## MgSc2Pd3 (space group P4/mmm)
PET-OMat-S (machine-learned potential) results
remark: without LO-TO splitting
highest zone-center phonon frequency: 265 cm-1

## Sr$_{2}$AgZn (space group Fm$\bar{3}$m, cubic)
DFT-LDA results
density of states within about 0.2 eV of the Fermi level: 0.768 states/eV per atom
mean Fermi velocity: 5.320 10⁵ m/s
shear modulus (Hill average): 19.16 GPa
Young's modulus (Hill average): 48.89 GPa
elastic constant C11: 55.38 GPa
elastic constant C12: 26.92 GPa

## Sc$_{4}$Zn$_{3}$Mg (space group R$\bar{3}$m, rhombohedral)
DFT (PBEsol) results
bulk modulus: 73 GPa

## La4Se3SCl4 (space group Pm)
HISS+SOC results
volume: 25 Å³/atom

## Zr2IrCo3 (space group R-3m)
PET-OMat-S (machine-learned potential) results
formation energy: -0.5 eV/atom

## In$_{3}$Ga$_{5}$P$_{2}$As$_{6}$ (space group R3m, rhombohedral)
AM05 results
calculated band gap: 0.0 eV

## WRu$_{3}$Si$_{2}$ (space group P4/mmm, tetragonal)
r2SCAN meta-GGA results
formation energy: -0.5 eV/atom

## Cs5AgBr4 (space group I4/mmm)
r2SCAN meta-GGA results
remark: without LO-TO splitting
highest zone-center phonon frequency: 91 cm-1

## RuPd$_{2}$NiGe$_{2}$ (space group P$\bar{4}$m2, tetragonal)
HSE06 hybrid DFT results
lowest optical phonon at the zone centre (negative if imaginary): 80.62 cm⁻¹

## V2MoFe (space group Fm-3m)
r2SCAN meta-GGA results
density of states within about 0.2 eV of the Fermi level: 0.391 states/eV per atom

## BeZn$_{5}$S$_{4}$Te$_{2}$ (space group Cm, monoclinic)
r2SCAN meta-GGA results
calculated band gap: 1.4 eV

## CdZn3Se3Te (space group R3m)
r2SCAN meta-GGA results
mean electron effective mass: 0.11 m_e

## Li$_{2}$In$_{2}$Se$_{3}$Te (space group C2, monoclinic)
DFT (PBEsol) results
lowest optical phonon at the zone centre (negative if imaginary): 51.66 cm⁻¹
mean electronic relative permittivity: 6.503
long-wavelength refractive index (mean over directions): 2.550

## RbBaSrTlI$_{6}$ (space group R3, rhombohedral)
PET-OMAD-S+D3(BJ) (machine-learned potential) results
remark: doubtful: it relaxed to a cell whose proportions differ from the given one's by over 8%
volume: 45 Å³/atom

## Ti$_{2}$Ru$_{4}$RhAl$_{3}$ (space group P4mm, tetragonal)
PET-OMat-S (machine-learned potential) results
shear modulus (Hill average): 99.56 GPa
Young's modulus (Hill average): 255.6 GPa
elastic constant C11: 339.0 GPa
elastic constant C12: 128.3 GPa
elastic constant C13: 121.0 GPa
elastic constant C33: 352.4 GPa

## gamma′-GaSe, (0001) biaxial strain, ε = -4.5%
HSE06+D3 results
lattice constant a: 3.602 Å
lattice constant c: 25.05 Å
density: 5.263 g/cm³
mean distance to the nearest neighbour: 2.415 Å
shortest distance from Ga to its first shell of neighbours: 2.415 Å
longest distance from Ga to its first shell of neighbours: 2.440 Å
observed: unstrained GaSe (hexagonal, P63/mmc): density 5.03 g/cm³

## MgSc$_{2}$Se$_{4}$ (space group R$\bar{3}$m, rhombohedral)
PET-OMat-S+D3(BJ) (machine-learned potential) results
elastic constant C11: 53.86 GPa
elastic constant C12: 26.08 GPa
elastic constant C13: 24.08 GPa
elastic constant C33: 41.79 GPa
elastic constant C44: -29.68 GPa

## Sn$_{5}$GeSi$_{3}$C (space group Cm, monoclinic), (001) biaxial strain, ε = -4.5%
rVV10 results
density of states within about 0.2 eV of the Fermi level: 0.079 states/eV per atom

## C$_{3}$S$_{2}$ (space group Cmce, orthorhombic)
r2SCAN+D3(BJ) results
remark: without LO-TO splitting
highest zone-center phonon frequency: 2197 cm-1

## GaAl$_{2}$P$_{3}$ (space group I$\bar{4}$m2, tetragonal), at a pressure of 2 GPa
PBE0 results
calculated smallest direct gap: 3.269 eV

## Rb$_{2}$K$_{2}$AuICl$_{2}$ (space group P2/m, monoclinic)
r2SCAN+SOC results
volume: 39 Å³/atom

## RuAl$_{7}$ (space group P2/m, monoclinic)
HSE06 hybrid DFT results
remark: without LO-TO splitting
highest zone-center phonon frequency: 401 cm-1

## ScZrSnC (space group P$\bar{6}$m2, hexagonal)
DFT (PBEsol) results
lowest optical phonon at the zone centre (negative if imaginary): 63.21 cm⁻¹
resistivity from phonons at 300 K (in the basal plane): 13.31 μΩ cm
resistivity from phonons at 300 K (along c): 68.09 μΩ cm
electron-phonon coupling constant λ: 0.241
electrons' mean free path at 300 K: 10.67 nm

## SnO$_{2}$ (space group Pnma, orthorhombic)
r2SCAN+rVV10 results
calculated band gap: 1.8 eV
observed: SnO2 (P42/mnm): band gap 3.6 eV (bulk)